Simulation summary

A C atom (in C2H6N; bonded to 3 H and N; one of 2 alike) of the adsorbed product of the step SiMe3(NMe2) → SiMe3* + NMe2* on bare Mo(110) (coverage 0.89 per nm²) was studied in r2SCAN+rVV10 (remark: the product may have lower forms), where its bond distance R(C–H) equals 1.10 Å, its bond distance R(C–N) equals 1.47 Å and its vertical position with respect to the top non-H surface atom prior to adsorption equals 2.7 Å. A C atom (in C3H7ClSi; bonded to 2 H and 2 C) of reacted Si(nPr)Cl3 (split into C3H7ClSi (on O and Ru) and 2 × Cl (on Ru)) on 0.25 ML O(hcp)/Ru(0001)-(2×2) (coverage 0.99 per nm²) was studied in r2SCAN+rVV10 (remark: other products may be lower), where its bond distance R(C–H) equals 1.09 Å, its C-C bond length (min) equals 1.52 Å, its longest C–C bond length equals 1.53 Å and its vertical position with respect to the top non-H surface atom prior to adsorption equals 3.0 Å. A C atom (in C6H10; bonded to 3 H and C; one of 2 alike) of reacted 3-hexyne (turned into C7H13 (with CH3 from the slab, on Si)) on α-cristobalite SiO₂ (101) with a trimethylsiloxy grafting density of 2.4 nm⁻² and a surface OH density of 2.4 nm⁻² (coverage 0.61 per nm²) was studied in r2SCAN+rVV10 (remark: one of several forms of this termination; other products may be lower), where its bond distance R(C–H) equals 1.09 Å, its d(C–C) equals 1.53 Å and its vertical position with respect to the top non-H surface atom prior to adsorption equals -1.1 Å. A C atom (in CH3AlCl; bonded to 3 H and Al) of reacted AlMe2Cl (split into CH3AlCl (on O) and CH3 (on O)) on clean amorphous InGaZnO₄ surface (coverage 0.86 per nm²) was studied in r2SCAN+rVV10 (remark: one small patch, and a learned potential made the glass; other products may be lower), where its bond distance R(C–H) equals 1.09 Å, its bond distance R(C–Al) equals 1.93 Å and its vertical position with respect to the top non-H surface atom prior to adsorption equals 1.6 Å. Within r2SCAN+rVV10, a C atom (in C11H24N3Zr; bonded to 3 H and N; C-N 1.47 Å; one of 4 alike) of reacted ZrCp(NMe2)3 (turned into C11H24N3Zr (with H from the slab, on O)) on OH/H-terminated Si(100)-(2×1) (one of each per dimer, all OH on the same side of the dimer row) (coverage 0.85 per nm²) (remark: other products may be lower) is found to have a bond distance R(C–H) of 1.09 Å and a vertical position with respect to the top non-H surface atom prior to adsorption of 1.5 Å. Within r2SCAN+rVV10, a C atom (bonded to 3 H and O) of intact adsorbed SiMe3(OMe) on amorphous Al2O3 with 7.2 OH per nm² (coverage 0.90 per nm²) (remark: one small patch, and a learned potential made the glass; the surface is metastable, as it has a lower form) is found to have a bond distance R(C–H) of 1.09 Å, a bond distance R(C–O) of 1.45 Å and a vertical position with respect to the top non-H surface atom prior to adsorption of 0.3 Å. A C atom (in C12H30HfN3; bonded to 3 H and C; one of 6 alike) of the adsorbed product of the step O-H* + Hf(NEt2)4 → O-Hf(NEt2)3* + HNEt2 on hydroxylated (1̄11) surface of monoclinic HfO₂ with 2.3 terminal and 2.3 bridging OH groups per nm² (coverage 0.76 per nm²) was studied in r2SCAN+rVV10 (remark: the product may have lower forms), where its bond distance R(C–H) equals 1.09 Å, its d(C–C) equals 1.52 Å and its vertical position with respect to the top non-H surface atom prior to adsorption equals 2.4 Å. A C atom (bonded to H and 2 C, and to Ni of the surface; one of 2 alike) of intact adsorbed benzene on bare NiSi(010), in the setting Pnma, whose b is the shortest axis (coverage 0.89 per nm²) was studied in r2SCAN+rVV10 (remark: the thin slab distorts; the surface is metastable, as it has a lower form), where its bond distance R(C–H) equals 1.08 Å, its C-C bond length (min) equals 1.39 Å, its longest C–C bond length equals 1.50 Å, its adsorbate–surface C–Ni bond length equals 2.10 Å and its vertical position with respect to the top non-H surface atom prior to adsorption equals 2.1 Å. Within r2SCAN+rVV10, a C atom (bonded to H, N and C; one of 2 alike) of intact adsorbed pyridine on bare monoclinic ZrO2(-111) (coverage 0.75 per nm²) is found to have a bond distance R(C–H) of 1.09 Å, a bond distance R(C–N) of 1.34 Å, a d(C–C) of 1.39 Å and a vertical position with respect to the top non-H surface atom prior to adsorption of 1.7 Å. A C atom (bonded to 3 H and C; the lower in binding energy of 2 such; one of 2 alike) of gaseous bis(1-dimethylamino-2-methyl-2-propoxo)germanium (Ge(dmamp)2) (isolated molecule) was studied in r2SCAN+rVV10, where its bond distance R(C–H) equals 1.09 Å and its d(C–C) equals 1.53 Å.